r2SCAN predicts that BaCu2Ge2 (I4/mmm) has a density of 6.78 g/cm³, an energy above competing phases of 37 meV/atom, a cohesive energy of 3.86 eV/atom and a states at Fermi level of 0.37 per eV per atom.
r2SCAN predicts that Zn2PN3 (Cmc2_1) has a density of 5.40 g/cm³, an energy above competing phases of -202 meV/atom and a cohesive energy of 4.00 eV/atom.
r2SCAN gives CaCu2Sn2 (I4/mmm) a density of 6.29 g/cm³, a cohesive energy of 3.58 eV/atom and a states at Fermi level of 0.311 per eV per atom.
r2SCAN+rVV10 predicts that Cs2ZrCl6 (Fm-3m) has a density of 3.45 g/cm³, an energy above competing phases of -161 meV/atom and a cohesive energy of 4.11 eV/atom. Measurements on it find a density of 3.33 g/cm³ (cubic).
r2SCAN+rVV10 gives YInSe2 (R-3m) a density of 5.36 g/cm³, an energy above competing phases of 33 meV/atom and a cohesive energy of 4.60 eV/atom.
r2SCAN+rVV10 predicts that Ba2SbBr (R-3m) has a density of 4.76 g/cm³, an energy above competing phases of 29 meV/atom and a cohesive energy of 3.98 eV/atom.
r2SCAN+rVV10 gives ScInS2 (R-3m) a density of 4.17 g/cm³, an energy above competing phases of 46 meV/atom and a cohesive energy of 4.77 eV/atom.
r2SCAN gives BeGa2S4 (I-42m) a density of 3.40 g/cm³, an energy above competing phases of -16 meV/atom and a cohesive energy of 3.99 eV/atom.
r2SCAN+rVV10 gives CuIn2Te3I (Cm) a density of 5.63 g/cm³, an energy above competing phases of 22 meV/atom and a cohesive energy of 3.02 eV/atom.
r2SCAN predicts that chalcopyrite CuGaSe2 (I-42d) has a density of 5.54 g/cm³, an energy above competing phases of -42 meV/atom and a cohesive energy of 3.52 eV/atom. Experimentally, it has a density of 5.57 g/cm³ (chalcopyrite, X-ray density, X-ray diffraction) and a cohesive energy of 3.456 eV per atom (mass spectrometry).